DFT-r2SCAN run on tetragonal GaAuTi2 in I4/mmm (remark: the magnetic order is undecided) finished: max. atomic moment = 0.78 μ_B, saturation magnetization = 0.34 T, magnitude of the spin polarization at the Fermi level = 35 %, energy gain of the FM state over the most stable alternative spin configuration = 2 meV per magnetic atom
HSE06 fit to orders run on MnPoO3 in Pnma, transition: Néel finished: Néel temperature in the mean-field approximation from a fit to HSE06 energies of magnetic configurations = 111 K, θCW (HSE06, fit to magnetic configurations) = -125 K, magnon bandwidth W from a fit to HSE06 energies of magnetic configurations = 12 meV, magnon speed from a fit to HSE06 energies of magnetic configurations = 4.4 km/s
DFT-r2SCAN run on tetragonal Fe4KN4 in I4/m, (130)-oriented surface finished: surface energy per unit area = 0.8 J/m2
r2SCAN+U run on monoclinic Mo2ZrBa3O9 in C2 finished: max. atomic moment = 1.06 μ_B, saturation magnetization = 0.00 T, energy gain of the FM state over the most stable alternative spin configuration = -69 meV per magnetic atom
DFT-r2SCAN run on Ca7B2 in P4/mmm finished: total magnetic moment per atom = 0.0 μB per atom
DFT-r2SCAN run on orthorhombic In4LaCa in Imm2 finished: total magnetic moment per atom = 0.0 μB per atom
r2SCAN+rVV10 run on rhombohedral PtSe2 in R-3m finished: density ρ = 8.63 g/cm³, atomisation energy per atom = 4.27 eV per atom [observed: PtSe2 (P-3m1): density 9.53 g/cm³]
DFT-r2SCAN run on triclinic Mo2ZrO5 in P-1 finished: ΔHf = -2.5 eV per atom
DFT-r2SCAN run on tetragonal NbPdO4 in I4_1md finished: total magnetic moment per atom = 0.2 μB per atom
DFT-r2SCAN run on triclinic AlGe4 in P-1 finished: volume per atom = 22 Å3/atom
r2SCAN+rVV10 run on orthorhombic VMn2S3 in Cmcm finished: volume per atom = 16 Å3/atom
r2SCAN+DMFT at 600 K with a fixed double counting, paramagnetic run on rhombohedral CuFe2Ti2Sb2 in R3m, double counting: fixed, bands: r2scan, kelvin: 600 finished: Eg (DMFT, paramagnetic) = 0.0 eV, largest screened local moment along one axis from paramagnetic DMFT = 0.57 μ_B, largest equal-time local moment ⟨m_z²⟩^(1/2) from dynamical mean-field theory (DMFT) = 1.77 μ_B
DFT-r2SCAN run on CaCu6O8 in Fm-3m finished: volume per atom = 13 Å3/atom
DFT-r2SCAN run on triclinic WAlSr3N5 in P-1 finished: volume per atom = 16 Å3/atom
DFT-HSE06 run on triclinic RuAg4O5 in P-1 finished: total magnetic moment per atom = 0.0 μB per atom
DFT-r2SCAN run on hexagonal PdCoSi in P-62m finished: theoretical bandgap = 0.0 eV